transition state of the gas-phase abstraction Ru(C6H6)(chd) + OH → Ru(cyclo[CH2CHCHCHCHCH])(C6H6) + H2O, doublet path; chd: 1,3-cyclohexadiene | ωB97X-D3(BJ) | breaking C–H bond length 1.38 Å | C–H Mayer BO (bond being broken) 0.50 | O···H separation in the nascent bond 1.21 Å | Mayer bond order of the developing oxygen–hydrogen bond 0.47
entrance-channel complex of the gas-phase In(CH₃)₃ + Cl → In(CH₂)(CH₃)₂ + HCl abstraction, doublet state | ωB97X-D3(BJ) | d(C–H) for the bond broken by the reaction 1.09 Å | C-H Mayer bond order (bond broken by the reaction) 0.96 | r(Cl–H) for the bond made in the reaction 3.37 Å | Mayer bond order of the new Cl–H bond made by the reaction 0.00
gas-phase abstraction Rh(cod)Cp + CH3 → Rh(cyclo[CH2CH2CHCHCH2CHCHCH])Cp + CH4, cod: 1,5-cyclooctadiene | ωB97X-D3(BJ) | length of the reacting C–H bond in the first reactant 1.10 Å | C-H Mayer BO (reacting bond, reactant 1) 0.93 | q(Rh) (Hirshfeld, reactant 1) 0.35 e | first-reactant Hirshfeld net charge on the reacting C -0.08 e
gaseous CHClI⁻, singlet, anion of: chloroiodomethyl radical | ωB97X-D3(BJ) | carbon–hydrogen distance 1.102 Å | carbon–chlorine distance 1.859 Å | carbon–iodine distance 2.254 Å | angle between the C–Cl and C–H bonds 99 degrees | angle between the C–Cl and C–I bonds 105 degrees | angle between the C–H and C–I bonds 96 degrees
gaseous CHF2⁺, singlet, cation of: difluoromethyl radical | ωB97X-D3(BJ) | carbon–hydrogen distance 1.099 Å | C(center)–F(ligand) distance 1.233 Å | θ_F-C-F 118 degrees | angle between the C–F and C–H bonds 121 degrees
transition state of the gas-phase abstraction Co(acac)2 + H → Co(CH3C(O)CHC(CH2)O)(acac) + H2, quintet path; acac: acetylacetonate | ωB97X-D3(BJ) | breaking C–H bond length 1.32 Å | C–H Mayer BO (bond being broken) 0.51 | r_H–H (bond being formed) 0.97 Å | Mayer bond order (MBO) of the H–H bond being formed 0.48
gaseous CHCl, name: chloromethylene | ωB97X-D3(BJ) (remark: a ground state's spin is unsure) | carbon–hydrogen distance 1.107 Å | carbon–chlorine distance 1.680 Å | angle between the C–Cl and C–H bonds 105 degrees
the reactant complex of the gas-phase abstraction Cu(iPr-amd) + CH3 → Cu(CH3CH(CH3)NC(CH3)NC(CH3)CH3) + CH4, doublet; iPr-amd: N,N'-diisopropylacetamidinate | ωB97X-D3(BJ) | d(C–H) for the bond broken by the reaction 1.14 Å | C-H Mayer bond order (bond broken by the reaction) 0.80 | r(C–H) for the bond made in the reaction 2.86 Å | Mayer bond order of the new C–H bond made by the reaction 0.00
transition state of the gas-phase abstraction Ni(EtCp)2 + H → Ni(cyclo[C(CHCH3)CHCHCHCH])(EtCp) + H2, doublet pathway | ωB97X-D3(BJ) | breaking C–H bond length 1.51 Å | C–H Mayer BO (bond being broken) 0.34 | r_H–H (bond being formed) 1.33 Å | Mayer bond order (MBO) of the H–H bond being formed 0.23
gas-phase abstraction Pt(MeCp)(CH3)3 + NH2 → Pt(MeCp)(CH2)(CH3)2 + NH3 | ωB97X-D3(BJ) | length of the reacting C–H bond in the first reactant 1.10 Å | C-H Mayer BO (reacting bond, reactant 1) 0.96 | q(Pt) (Hirshfeld, reactant 1) 0.49 e | first-reactant Hirshfeld net charge on the reacting C -0.22 e
gas-phase oxidative addition IrCp(CO) + CH4 → IrH(CH3)Cp(CO) | ωB97X-D3(BJ) | r_C–H (broken bond, product geometry) 2.41 Å | residual C···H Mayer bond order in the product after cleavage of that bond 0.03 | product Ir-C bond length (bond formed by the reaction) 2.10 Å | Mayer bond index for the Ir-C bond formed in the product 0.91 | product Ir-H bond length (bond formed by the reaction) 1.58 Å | Mayer bond index for the Ir-H bond formed in the product 0.88
transition state of the gas-phase abstraction Cu(iPr-amd) + OH → Cu(CH3CH(CH3)NC(CH2)NCH(CH3)CH3) + H2O, doublet path; iPr-amd: N,N'-diisopropylacetamidinate | ωB97X-D3(BJ) | breaking C–H bond length 1.55 Å | C–H Mayer BO (bond being broken) 0.45 | O···H separation in the nascent bond 1.19 Å | Mayer bond order of the developing oxygen–hydrogen bond 0.53
gas-phase reaction Si(OCH3)3(CH2CH2CH3) + Si(O)(OSiH3)3 → Si(OCH2)(OCH3)2(CH2CH2CH3) + Si(OH)(OSiH3)3, second reactant: a molecular model of a non-bridging oxygen, which is an Si-O radical; surface modeled: silica | ωB97X-D3(BJ) | length of the reacting C–H bond in the first reactant 1.10 Å | C-H Mayer BO (reacting bond, reactant 1) 0.98 | first-reactant Hirshfeld net charge on the reacting C -0.03 e
gas-phase transition structure for abstraction by H from Ga(C₂H₅)₃, forming Ga(CH₃CH)(C₂H₅)₂ and H₂, doublet pathway | ωB97X-D3(BJ) | breaking C–H bond length 1.31 Å | C–H Mayer BO (bond being broken) 0.51 | r_H–H (bond being formed) 1.00 Å | Mayer bond order (MBO) of the H–H bond being formed 0.42
the gas-phase abstraction Ru(cymene)(tmm) + CH3 → Ru(cyclo[C(C(CH3)2)CHCHC(CH3)CHCH])(tmm) + CH4, cymene: p-cymene, tmm: trimethylenemethane | ωB97X-D3(BJ) | length of the reacting C–H bond in the first reactant 1.10 Å | C-H Mayer BO (reacting bond, reactant 1) 0.92 | q(Ru) (Hirshfeld, reactant 1) 0.34 e | first-reactant Hirshfeld net charge on the reacting C -0.03 e
gaseous CH3CHCHC(CH3)O | PBE0-D3(BJ) | C-H interatomic distance 1.09 Å | nearest-neighbor C-C distance 1.330 Å | r_max(C–C) 1.51 Å | C-O interatomic distance 1.21 Å